We ran RPBE at r2SCAN's lattice on C on Si's site next to Ge on Si's site in alpha-quartz SiO2 (P3221) (charge 0, C1 symmetry, local vibrational mode: the highest of 5, in a phonon gap) (remark: its lab check passed, but had no case like this) and found that its harmonic wavenumber is 983 cm-1.
We ran r2SCAN+rVV10 on the band of the rock of CH3 bonded to C (mixed with the C-C stretch of CH2 bonded to C and Si; C-C stretch of CH3 bonded to C; the higher in wavenumber of 2 such; one mode per cell) at the reacting site after the step Si-H* + Si(nPr)(OMe)3 → Si-Si(nPr)(OMe)2* + MeOH on dimerized Si(100) slab (2×1 reconstruction, one terminal H per dimer atom) (1.2 nm² per periodic cell) (remark: the product may have lower forms) and found that its harmonic wavenumber is 908 cm-1 and its harmonic wavenumber with D in place of H is 715 cm-1.